| Formula | System | Functional | Remark | Result |
|---|---|---|---|---|
| nitrided SiO2 on Si0.75Ge0.25(110) with the in-plane lattice constant of Si | Si atom (bonded to 1 O at 1.62 Å, 1 N at 1.75 Å and 2 Si at 2.30 to 2.39 Å; 1.8 Å from the defect's centre; 0.8 Å into the Si0.75Ge0.25 from the interface) at an N dangling bond (backed by two Si) (charge 0; spin moment 1 μB; 0.2 Å into the Si0.75Ge0.25 from the interface) in a stack | PBEsol ΔSCF on HSE06 geometries | atoms' shifts narrowly missed their lab check; one small model of the interface; the defect has rebonded away from its first site; the frozen core made Si's shifts 12% too large in test molecules | initial-state part of the Si 2p shift (relative to the same atom without the defect) 0.52 eV; final-state (screening) part of the Si 2p shift (relative to the same atom without the defect) 0.18 eV |
| Si(111)–SiO2 interface model 2 | Si atom (bonded to 3 O at 1.61 to 1.63 Å and 1 Si at 2.34 Å; 4.0 Å from the defect's centre; 0.6 Å into the amorphous SiO2 from the interface) at a Si dangling bond (backed by three O) (charge 0; spin moment 1 μB; 1.2 Å into the amorphous SiO2 from the interface) in a stack | PBEsol ΔSCF on HSE06 geometries | atoms' shifts narrowly missed their lab check; one small model of the interface; the frozen core made Si's shifts 12% too large in test molecules | initial-state part of the Si 2p shift (relative to the same atom without the defect) 0.02 eV; final-state (screening) part of the Si 2p shift (relative to the same atom without the defect) -0.01 eV |
| heteroepitaxial Si0.5Ge0.5 on Si(001) constrained to the substrate's in-plane lattice constant | Si atom (bonded to 2 Si at 2.35 to 2.41 Å and 1 Ge at 2.40 Å; 2.1 Å from the defect's centre; 6.2 Å into the Si0.5Ge0.5 from the interface) at a Ge vacancy (charge -1; spin moment 1 μB; 4.9 Å into the Si0.5Ge0.5 from the interface) in a stack | PBEsol ΔSCF on HSE06 geometries | atoms' shifts narrowly missed their lab check; one small model of the interface; the frozen core made Si's shifts 12% too large in test molecules | initial-state part of the Si 2p shift (relative to the mean line inside the Si0.5Ge0.5 without the defect) -0.28 eV; final-state (screening) part of the Si 2p shift (relative to the mean line inside the Si0.5Ge0.5 without the defect) -0.39 eV |
| Si3N4 on (001) silicon | Si atom (bonded to 4 N at 1.72 Å; 2.3 Å from the defect's centre; 1.0 Å into the amorphous Si3N4 from the interface) at interstitial H (charge 0; spin moment 1 μB; 0.3 Å into the Si from the interface) in a stack | PBEsol ΔSCF on HSE06 geometries | atoms' shifts narrowly missed their lab check; one small model of the interface; the H stays a proton, with its electrons on the stack's own atoms; the frozen core made Si's shifts 12% too large in test molecules; includes this model's interface dipole | initial-state part of the Si 2p shift (relative to the mean line inside the Si without the defect) 0.63 eV; final-state (screening) part of the Si 2p shift (relative to the mean line inside the Si without the defect) 1.19 eV |